First-principles data

| Compound | Case | Theory | Remark | Result |
|---|---|---|---|---|
| α-cristobalite SiO2(101) with a single-silanol density of 4.9 nm⁻² | reaction O-La(C5H5)2* + H2O → O-La(C5H5)(OH)* + CpH (co-reactant's ligand exchange; following O-H* + LaCp3 → O-La(C5H5)2* + CpH; the grafted La is bonded to two O and two OH of the surface), 1.63 nm² cell | transition-state theory on RPBE//r2SCAN+rVV10 | r2SCAN+rVV10 missed its lab check on barriers; a lower path may exist | lg(r/s⁻¹) per vacant site for reaction from the gas phase at 100 °C and 1 Torr -2.2; lg(r/s⁻¹) per vacant site for reaction from the gas phase at 200 °C and 1 Torr -1.1; lg(r/s⁻¹) per vacant site for reaction from the gas phase at 300 °C and 1 Torr -0.3; lg(r/s⁻¹) per vacant site for reaction from the gas phase at 400 °C and 1 Torr 0.2; log10(k/s⁻¹) from the adsorbed state at 100 °C 4.5; log10(k/s⁻¹) from the adsorbed state at 200 °C 6.5 |
| β-Si3N4(0001) with 6.0 NH2 and 6.0 NH per nm² | etch step (*N)GeF3 + HF(g) → *NH + GeF4(g) (HF breaking the last Ge-N back bond; once the site has reacted with 2 HF; Ge in place of the reacting Si atom; the site also has a dative bond to *NH; the site also has a dative bond to *NH2), 1.50 nm² cell | transition-state theory on r2SCAN+rVV10 | this method missed its lab check on barriers; a higher saddle may lie on the way; other bonds change too; the reference surface relaxed to a lower form | log10 of the rate of passage through the TS in s⁻¹ per free site from the gas-phase reactant at 1 Torr and 250 °C -4.6; log10 of the rate of passage through the TS in s⁻¹ per free site from the gas-phase reactant at 1 Torr and 600 °C -1.2; log10(k/s⁻¹) for barrier crossing from the adsorbed state at 25 °C -13.1; log10(k/s⁻¹) for barrier crossing from the adsorbed state at 250 °C -1.5; log10(k/s⁻¹) for barrier crossing from the adsorbed state at 600 °C 4.7 |
| Si(110), with one H on each top Si atom | etch step (*Si)(*SiH)2Si(CH3) + HF(g) → (*Si)(*SiH)SiF(CH3) + *SiH2 (HF breaking the Si-Si chain bond), 1.25 nm² cell | transition-state theory on HSE06-D3(BJ)//r2SCAN+rVV10 | r2SCAN+rVV10 missed its lab check on barriers | log10 of the rate of passage through the TS in s⁻¹ per free site from the gas-phase reactant at 1 Torr and 25 °C -31.6; log10 of the rate of passage through the TS in s⁻¹ per free site from the gas-phase reactant at 1 Torr and 250 °C -17.0; log10 of the rate of passage through the TS in s⁻¹ per free site from the gas-phase reactant at 1 Torr and 600 °C -9.2; log10(k/s⁻¹) for barrier crossing from the adsorbed state at 25 °C -24.9 |
| H-passivated Ge(100)-(2×1), each dimer atom bonded to one H | reaction Ge-H* + WF6 → Ge-F* + WHF5 (ligand's swap with surface hydrogen), 1.28 nm² cell | transition-state theory on HSE06-D3(BJ)//r2SCAN+rVV10 | not checked against measurements; a higher saddle may lie on the way; the products lie above the transition state | log rate (base 10, s⁻¹ per free site) with the gas at 1 Torr as the initial state, at 100 °C -7.7; log rate (base 10, s⁻¹ per free site) with the gas at 1 Torr as the initial state, at 200 °C -5.8; log rate (base 10, s⁻¹ per free site) with the gas at 1 Torr as the initial state, at 300 °C -4.6; log rate (base 10, s⁻¹ per free site) with the gas at 1 Torr as the initial state, at 400 °C -3.7; log10(k/s⁻¹) from the adsorbed state at 100 °C -2.1; log10(k/s⁻¹) from the adsorbed state at 200 °C 0.8 |
| clean GaAs(110) | reaction H2O(g) → OH* + H* (dissociative adsorption; OH goes to the Ga atom and H to the As atom) at two top atoms that face each other across a trough (bare Ga and bare As), 1.35 nm² cell | transition-state theory on r2SCAN+rVV10 | this method missed its lab check on barriers | log rate (base 10, s⁻¹ per free site) with the gas at 1 Torr as the initial state, at 400 °C 2.9; log rate (base 10, s⁻¹ per free site) with the gas at 1 Torr as the initial state, at 550 °C 2.9; log rate (base 10, s⁻¹ per free site) with the gas at 1 Torr as the initial state, at 700 °C 2.8; log10(k/s⁻¹) from the adsorbed state at 400 °C 6.8; log10(k/s⁻¹) from the adsorbed state at 550 °C 7.9; log10(k/s⁻¹) from the adsorbed state at 700 °C 8.7 |
| hydroxylated m-HfO2(-111) with 2.3 terminal and 2.3 bridging OH groups per nm² | reaction O-ZnEt* + H2O → O-Zn(OH)* + C2H6 (co-reactant's ligand exchange; following O-H* + ZnEt2 → O-ZnEt* + C2H6; the grafted Zn is bonded to one O and one OH of the surface), 1.31 nm² cell | transition-state theory on ωB97M-V//r2SCAN+rVV10 | r2SCAN+rVV10 missed its lab check on barriers; a higher saddle may lie on the way | log rate (base 10, s⁻¹ per free site) with the gas at 1 Torr as the initial state, at 300 °C 3.5; log rate (base 10, s⁻¹ per free site) with the gas at 1 Torr as the initial state, at 400 °C 3.3; log10(k/s⁻¹) from the adsorbed state at 100 °C -1.3; log10(k/s⁻¹) from the adsorbed state at 200 °C 1.8; log10(k/s⁻¹) from the adsorbed state at 300 °C 3.8; log10(k/s⁻¹) from the adsorbed state at 400 °C 5.2 |
| otherwise uncovered (10-10) surface of AlN | reaction H2O(g) + Cl* → OH* + HCl(g) (exchange with a surface group; the molecule's H atom bonds to the surface group's Cl atom, and the rest of the molecule stays on the surface) at a surface Al atom, a neighbouring N bears H, 1.23 nm² cell | transition-state theory on r2SCAN+rVV10 | not checked against measurements; a barrierless path may exist; the products lie above the transition state; the saddle may be that of another motion | log rate (base 10, s⁻¹ per free site) with the gas at 1 Torr as the initial state, at 1100 °C 2.1; log rate (base 10, s⁻¹ per free site) with the gas at 1 Torr as the initial state, at 1350 °C 2.3; log rate (base 10, s⁻¹ per free site) with the gas at 1 Torr as the initial state, at 1600 °C 2.5 |
| HfF4(100) slab | ligand transfer F* + SnCl4 → Cl* + SnFCl3, which hands Cl to a top Hf atom (originally bonded to 6 F), 1.52 nm² cell | transition-state theory on ωB97M-V//r2SCAN+rVV10 | r2SCAN+rVV10 missed its lab check on barriers; a higher saddle may lie on the way; the products lie above the transition state | lg(r/s⁻¹) per free surface site at 150 °C, starting from the gas at a pressure of 1 Torr 3.1; lg(r/s⁻¹) per free surface site at 250 °C, starting from the gas at a pressure of 1 Torr 2.5; lg(r/s⁻¹) per free surface site at 350 °C, starting from the gas at a pressure of 1 Torr 2.1; log10(k/s⁻¹) from the adsorbed state at 150 °C 6.6; log10(k/s⁻¹) from the adsorbed state at 250 °C 7.7; log10(k/s⁻¹) from the adsorbed state at 350 °C 8.3 |